First-principles data

## CsW2(NO2)F14 (Pa-3)
r²SCAN+rVV10 results
formation energy: -2.48 eV per atom